Computed values

B4SbAsP2 [Pm], +4.5% shear strain between [010] and [001] by GFN1-xTB (tight binding) => electron effective mass 0.54 m0